DFT results

formula  space group  method  optical absorption edge at 1 μm⁻¹ (direct transitions only) [eV]  computed onset–gap separation (E_onset − E_gap) [eV]  optical absorption edge at 10 μm⁻¹ (direct transitions only) [eV]  direct absorption coefficient at 589 nm [per μm]  ideal solar conversion efficiency of a 0.5 micron thick PV cell without phonon-assisted absorption [%]
RbCdAuSe2  Cmme, no. 67  r²SCAN+rVV10 shifted to the HSE06 gap  3.08  0.52  3.44  0.00  3.5
NaPtAlO4  Imma, no. 74  r²SCAN shifted to the HSE06 gap  3.82  0.16  4.51  0.00  0.3
Li2CdSiS4  I-4  r²SCAN shifted to the HSE06 gap  4.52  0.17  4.97  0.00  0.0
CaUNbO6  P-31c, no. 163  r²SCAN+U shifted to the HSE06 gap  4.88  1.52  5.08  0.00  0.3
SrFeF4  I4/mcm, no. 140  r²SCAN+U shifted to the HSE06 gap  5.32  0.94  6.61  0.00  0.0
PoF4  I4_1/amd, no. 141  r²SCAN shifted to the HSE06 gap  5.67  0.08  6.61  0.00  0.0
KGe(CO3)(PO4)  P2_1, no. 4  r²SCAN shifted to the HSE06 gap  6.83  0.55  8.03  0.00  0.0
KAlP4O12  C2/m, no. 12  r²SCAN shifted to the HSE06 gap  8.24  0.98  9.37  0.00  0.0
Na2MgH4  I4_1/acd, no. 142  r²SCAN shifted to the HSE06 gap  4.94  0.40  5.61  0.00  0.0
CsLi2Br3  Pbcn, no. 60  r²SCAN+rVV10 shifted to the HSE06 gap  5.86  0.10  6.83  0.00  0.0
BaZnOS  P3m1, no. 156  r²SCAN shifted to the HSE06 gap  3.57  0.05  4.21  0.00  1.0
Ca5Co2Sc2O12  C2, no. 5  r²SCAN+U shifted to the HSE06 gap  3.32  0.24  3.64  0.00  2.2